Task: estimate the r²SCAN result for an O atom (bonded to 1 In, 1 Ga and 1 Zn; 3.66 Å from the defect) (the higher in coupling of 2 such) at interstitial H (charge +1; as a hydroxyl; nearest metals Ga at 2.5 Å, Zn at 2.5 Å, Zn at 2.7 Å, Ga at 2.7 Å and Ga at 2.8 Å) in glassy InGaZnO4 (remark: such values missed their lab check; a learned potential made the glass; includes a lasting rearrangement of the glass).
Answer: ¹⁷O quadrupole coupling constant (C_Q) 5.28 MHz and EFG tensor asymmetry 0.24

Q: What does LAK on r2SCAN geometries give for an O atom (bonded to 2 In, 1 Ga and 1 Zn; to 1 In, 1 Ga and 1 Zn without the defect; 3.01 Å from the defect) at an O vacancy holding two H (charge 0; as two H on metals; the missing O was bonded to 1 In, 1 Ga and 2 Zn; nearest metals Zn at 1.9 Å, Ga at 1.9 Å, Zn at 2.2 Å, In at 2.8 Å and Ga at 3.4 Å) in amorphous mixed oxide of indium, gallium and zinc in the atomic proportions 3:1:2 (remark: such values missed their lab check; a learned potential made the glass)?
A: The ¹⁷O quadrupole coupling constant (C_Q) is 4.15 MHz.